Simulation summary

LC-ωPBE run on Si dangling bond (two O neighbors and one Si neighbor) near the interface between SiO₂ and Si₀.₇₅Ge₀.₂₅(110) pseudomorphically strained to Si, 1.4 Å into the amorphous SiO2 from interface 1, total charge 0, reaction: Si• + H2O → Si-OH + H (remark: one path at one site in one model; the released atom ends up bonded, not free; an end point may not be fully relaxed; more than one step, with one saddle converged; not checked against measurements) finished: reverse activation energy = 1.13 eV
r2SCAN run on Si_3≡Si• + F near the Al₂O₃/Si(001) interface, 0.9 Å into the Si from interface 1, the upper (001) face of Si against Al2O3 (remark: one site in one model; shallow levels aren't counted; a lower structure may be missing; the passivant also bonds to other atoms) finished: charge state of lowest formation energy over the whole Si band gap = 0.00 e
DD-r2SCAN run on diamond-cubic Ge [Fd-3m], interstitial Zn, net spin 1 μB at charge +1 and 0 μB at charge 0 finished: (+1/0) level relative to the valence band maximum = 0.36 eV, (+1/0) level's depth below the conduction band minimum = 0.34 eV
HSE06-D3(BJ)//r2SCAN+rVV10 run on hydroxylated (101) face of α-cristobalite (SiO₂) bearing 4.9 Q³ silanols per nm², etch step (*O)Si(CH3)3 + H2O(g) → *OH + Si(CH3)3(OH)(g) (H2O breaking the last Si-O back bond), 1.63 nm² cell (remark: r2SCAN+rVV10 missed its lab check on barriers) finished: reaction barrier measured from the adsorbed initial state = 1.76 eV, TS energy relative to isolated reactants = 1.13 eV, backward activation energy Ea,b (adsorbed products as reference) = 1.57 eV
r2SCAN ΔSCF run on amorphous indium zinc oxide with an atomic In:Zn ratio of 1:3, O atom (neighbours Zn at 1.90 Å (which has 4 O), Zn at 1.95 Å (4 O), Zn at 2.13 Å (4 O), In at 2.15 Å (6 O); 2.44 Å from the defect) at interstitial H (charge -1; as H on metal; nearest metals Zn at 1.7 Å, Zn at 1.7 Å, Zn at 2.6 Å, Zn at 2.6 Å and Zn at 2.7 Å) (remark: not checked against measurements; a learned potential made the glass; usually not the lowest form at this charge; without the cell's charged background, about 0.2 eV higher per unit of positive charge) finished: O 1s binding energy relative to the average for oxygen in the defect-free film = -0.46 eV
LAK on r2SCAN geometries run on glassy InGaZnO₄, O atom (of a hydroxyl; neighbours Zn at 1.94 Å (which has 4 O), In at 2.15 Å (5 O), In at 2.30 Å (5 O); H at 1.016 Å; 1.02 Å from the defect) at interstitial H (charge +1; as a hydroxyl; nearest metals In at 2.5 Å, Ga at 2.5 Å, Zn at 2.5 Å, In at 2.5 Å and In at 3.0 Å) (remark: such values missed their lab check; a learned potential made the glass; the sign means little, as η is near 1) finished: ¹⁷O C_Q = -4.11 MHz, asymmetry ηQ of the quadrupole coupling tensor = 0.84
transition-state theory on r2SCAN+rVV10 run on amorphous Al₂O₃ surface with an OH density of 7.2 nm⁻², reaction O-[C3H9Si]* + Mo(NMe2)4 → O-Mo(NMe2)3* + [C3H9Si]NMe2 (Mo(NMe2)4 = tetrakis(dimethylamido)molybdenum) at a full inhibitor layer of (dimethylamino)trimethylsilane (bound by SiMe3(NMe2) + H* → SiC3H9* + C2H7N; 2.7 per nm²), 1.11 nm² cell, gas at 10 Pa (remark: not checked against measurements; one patch of a glass that a learned potential made; the slab has a lower form; with estimated vibrations) finished: Arrhenius activation energy Ea with the adsorbed state as initial state, T = 250 °C = 2.18 eV, log10(A / s⁻¹) for the reaction from the adsorbed state at 250 °C = 9.4, decadic logarithm of the rate coefficient in s⁻¹ for reaction out of the adsorbed state at 250 °C = -11.5, lg(k_rev/s⁻¹), T = 250 °C = 10.5, decadic logarithm of the reaction probability per incident molecule at 250 °C = -25.0
r2SCAN ΔSCF on HSE06 geometries run on film of HfO₂ on nitrided-SiO₂/Si(001), mean line of the regular O atoms inside the amorphous HfO2 in a stack (remark: one small model of the interface; includes this model's interface dipole) finished: O 1s core-level binding energy referenced to the Si VBM, calibrated against one measured line = 530.84 eV
r2SCAN + T-matrix and Boltzmann transport run on wurtzite AlN, point defect Bᵢ, charge +3, no free-carrier scattering, averaged over directions (remark: this method missed its lab check on dopants that give free carriers; the defect's scattering is probably a little low) finished: concentration of defects at which the phonon thermal conductivity at 300 K falls by 10% = 3.7e+18 cm^-3, concentration of defects at which the phonon thermal conductivity at 300 K falls by 50% = 5.3e+19 cm^-3
r2SCAN+rVV10 run on SiMe2Cl2 adsorbed on bare TiN(100), coverage 0.86 per nm², intact (remark: this method missed its lab check; partly dissociated, with a bond stretched by over 18%; at best metastable, as a reacted form is lower in r2SCAN+rVV10) finished: adsorption energy (negative if bound) = -1.60 eV
RPBE//rev-vdW-DF2 run on OH adsorbed on Rh(211), 1.07 nm² cell (remark: the surface itself rearranges; at best metastable in rev-vdW-DF2) finished: average formation energy per adsorbate with respect to H₂O and H₂ gases, 17.8 adsorbates/nm² = 0.70 eV
PBEsol on rescaled r2SCAN geometries run on Ag [Fm-3m], free-standing 0.71 nm thick (111) film, 3 atomic layers (remark: this method missed its lab check on elements' work functions) finished: work function Φ = 4.64 eV
RPBE run on Al self-diffusion along the Σ7 (321)[-111] symmetric tilt grain boundary in fcc Al (remark: the same calculation in r2SCAN missed its lab check) finished: Arrhenius activation energy for diffusion along [1̄11], including any point-defect formation term = 0.67 eV, Arrhenius activation energy for diffusion along [14̄5], including any point-defect formation term = 0.67 eV, activation energy in the easiest direction minus the bulk value = -0.57 eV
B3LYP-D4/C-PCM run on the second transition state in the aqueous cleavage of the Si-Si bond of SiH2(OH)-SiH2F (a cluster model of silicon) by water, 3 further explicit waters, in pure water, associative path; at this point: Si-Si breaks and 2 H transfers finished: distance between the central Si and the leaving Si = 3.070 Å, unsigned wavenumber of the imaginary mode = 111 cm^-1
r2SCAN run on Al-V co-doped m-HfO₂ (P21/c), 3.12 cat% Al and 3.12 cat% V, stress-free, one quasi-random Hf30AlVO64 cell (remark: not checked against measurements) finished: calculated band gap (counting any defect levels) = 1.97 eV
PBEsol run on perovskite SrTiO₃/BaTiO₃ (001) superlattice, 1 and 1 cation planes in turn, stress-free, space group Cm, pseudocubic axes a ≤ b (remark: the same calculation in r2SCAN+rVV10 missed its lab check; the cell is polar, so this may be a frozen ferroelectric's response; omits the quantum motion that keeps real SrTiO3 non-polar) finished: soft-mode frequency along the a axis = 95 cm^-1, soft-mode frequency along the b axis = 95 cm^-1, c-axis soft-mode frequency = 125 cm^-1, fractional soft-mode contribution to ε_ion along a = 0.15, soft-mode fraction of the ionic dielectric constant along b = 0.15, soft-mode fraction of the ionic dielectric constant along c = 0.73